HSE06 hybrid DFT run on O vacancy near the SiO2/4H-SiC(1-100) interface, z = 4.6 Å into a-SiO2 (z = 0 at interface 2), bonding neighbors: 2 Si (remark: one site in one model; one charge is only metastable; this method missed its lab check) finished: vertical level above valence band of 4H-SiC (charge -1 to 0) = 2.11 eV, relaxation energy after the vertical transition (charge -1 to 0) = 1.31 eV, mass-weighted displacement ΔQ between the charge states (0/-1) = 8.1 amu^½ Å